[PET-OMat-S (machine-learned potential)] La3Rh7Au2 (C2/m), point defect La_Au^0, 36 atoms per supercell, pure elements as reference: ΔE_f = -0.1 eV
[BEEF-vdW] ScFe4Ga (F-43m), point defect v_Fe^0, 24 atoms per supercell, pure elements as reference (remark: doubtful: it includes the strain energy of another functional's geometry): ΔE_f = 1.7 eV
[SevenNet-0 (machine-learned potential)] Ir2Al3 (P-3m1), point defect Al_Ir^0, Al-rich limit, 45-atom supercell: ΔE_f = -1.2 eV
[HSE] SrIn8 (I4/mmm), neutral In vacancy (next to 11 In and 1 Sr), 27-atom cell, In-rich (remark: doubtful: it includes the strain energy of another functional's geometry): ΔE_f = 0.2 eV
[PET-OMat-S (machine-learned potential)] Cs3RbAu2P2 (Pm), point defect Au_Cs^0 (site 1 of 3), 32 atoms per supercell, pure elements as reference: ΔE_f = 0.1 eV
[optPBE-vdW] CdZn3Se2Te2 (Pmm2), point defect v_Cd^0, 32 atoms per supercell, pure elements as reference (remark: doubtful: it includes the strain energy of another functional's geometry): ΔE_f = 1.8 eV
[PET-MAD-S 1.6 (machine-learned potential)] SrRhGeSi2 (I4mm), point defect v_Rh^0, 25 atoms per supercell, pure elements as reference: ΔE_f = 3.1 eV
[WC] Mg2Sc3Ag3 (P-1), neutral Ag-on-Mg antisite, 32-atom cell, from the pure elements (remark: doubtful: it includes the strain energy of another functional's geometry): ΔE_f = -0.2 eV
[HSE] Zn3Al (I4/mmm), point defect v_Al^0, Zn-rich limit, 32-atom supercell (remark: doubtful: it includes the strain energy of another functional's geometry): ΔE_f = 0.5 eV
[r²SCAN] Na2ZrF6 (P-31m), point defect Na_i^0, 27 atoms per supercell, pure elements as reference: ΔE_f = 1.0 eV
[PET-OMAD-S (machine-learned potential)] Cd2HgSeTe2 (Cm), point defect Cd_Hg^0, 36 atoms per supercell, pure elements as reference: ΔE_f = -0.6 eV
[GGA-PBEsol] Mg3HfPd4 (P4/mmm), neutral Hf vacancy, 32-atom cell, from the pure elements: ΔE_f = 2.2 eV
[GGA-PBEsol] Pd5Se8 (I-4m2), neutral Se vacancy (3-fold site), 26-atom cell, Pd-rich: ΔE_f = 0.4 eV
[r²SCAN] ordered Ga0.75Al0.25As (R3m), point defect Ga_Al^0 (site 2 of 2), 48 atoms per supercell, pure elements as reference: ΔE_f = 0.3 eV
[r²SCAN+rVV10+SOC] Sr2Au6AgZn (C2/m), point defect H_i^0, 30 atoms per supercell, pure elements as reference (remark: doubtful: it includes the strain energy of another functional's geometry): ΔE_f = 0.3 eV
[SOGGA] HfZrTi4N6 (P3m1), point defect v_N^0 (site 5 of 6), 48 atoms per supercell, pure elements as reference (remark: doubtful: it includes the strain energy of another functional's geometry): ΔE_f = 2.8 eV
[GGA-PBEsol] ordered GeS0.5Te0.5 (R3m), point defect Ge_i^0, 28 atoms per supercell, pure elements as reference (remark: doubtful): ΔE_f = 2.0 eV
[r²SCAN] Sc3Ni8In (R3m), point defect Ni_Sc^0 (next to 12 Ni and 4 Sc), 36 atoms per supercell, pure elements as reference: ΔE_f = 1.2 eV
[LDA] Mo3VSe3Te5 (P3m1), neutral vanadium antisite on the Mo site (site 2 of 3), 36 atoms per supercell, pure elements as reference (remark: doubtful: it includes the strain energy of another functional's geometry): ΔE_f = -0.2 eV
[r²SCAN] ordered Mg0.125Zn0.875O (Cm), point defect v_Zn^0 (site 1 of 7), 32 atoms per supercell, pure elements as reference: ΔE_f = 6.1 eV
[SevenNet-l3i5+D3(BJ) (machine-learned potential)] RbPbAs (P63mc), point defect v_Pb^0, 24 atoms per supercell, pure elements as reference: ΔE_f = 1.6 eV
[r²SCAN] Ta5VCN5 (P3m1), neutral V vacancy, 48-atom cell, from the pure elements: ΔE_f = 3.8 eV
[r²SCAN] MgPd2Cu (P4/mmm), point defect Cu_Pd^0, 32 atoms per supercell, pure elements as reference: ΔE_f = 0.9 eV
[PET-MAD-S 1.6 (machine-learned potential)] TaWMoSe6 (Cm), neutral Se vacancy (site 4 of 6), 27-atom cell, from the pure elements (remark: doubtful: it includes the strain energy of another functional's geometry): ΔE_f = 3.1 eV